Crystal & Case & Theory & Wiberg bond order between the central Si and the leaving O & IAO charge on the central Si atom [e] & IAO charge q(O) of the leaving atom [e] \\
\hline
fourth transition state in the aqueous cleavage of the Si-O bond of Si(NH2)3-OSiH3 (a cluster model of silicon oxynitride) by H3PO4 with H3O⁺ & 3 further explicit waters, etchant at 1 mol/L, its parts already together, associative path; at this point: Si-O breaks and H transfer & ωB97M-V/SMD//B3LYP-D4 & 0.14 & 1.80 & -0.88 \\